1. ScGaAlN₃ (space group P3m1), Ti substituting for Sc (Ti_Sc), 1 of 4 replaced: vdW-DF-C09 (remark: doubtful) total spin magnetic moment of the cell 0.072 μ_B, largest local magnetic moment (spin contribution) 0.040 μ_B
2. La₃CrAlS₇ (space group P6₃), neutral vacancy on the S sublattice (V_S) (site 2 of 3), 24-atom supercell: DFT-r2SCAN total spin magnetic moment of the cell 8 μ_B, largest local magnetic moment (spin contribution) 3.697 μ_B